{"formula": "cleavage of the Si–O bond of Si(OSiH3)(CH3)2–OSiH3, a molecular model of a low-κ organosilicate dielectric, by HF together with H3PO4 in water", "case": "associative route in 1 M pre-associated etchant with 3 extra explicit solvent waters", "xc": "PBE0-D3(BJ)/SMD//B3LYP-D4", "remark": "this method missed its lab check", "effective activation Gibbs energy at 25 °C (maximum rise above the lowest preceding minimum, reactants included) [kJ mol⁻¹]": 88.3, "log10 of the Eyring rate constant per bond (s⁻¹) at 25 °C and 1 M preassociated etchant": -2.7}
{"formula": "aqueous-phase scission of the aluminum–nitrogen bond in AlCl2(H2O)-NHAl(OH)2(H2O) (a molecular model for AlN) by the F⁻ ion", "case": "3 extra explicit H2O, [etchant] = 1 M, incoming ligand coordinates to the metal first", "xc": "r²SCAN-D4/SMD//B3LYP-D4", "remark": "this method missed its lab check; the metal has fewer neighbors than in many solids, so may react far more easily than its film; the metal may hold too few waters; ωB97M-V's barriers on metals are below measured ones; forms with a further bridge, which can be much lower, were left out", "effective activation Gibbs energy at 25 °C (maximum rise above the lowest preceding minimum, reactants included) [kJ mol⁻¹]": 51.4, "log₁₀(k_TST/s⁻¹) per bond (25 °C, [etchant] = 1 M)": 3.8}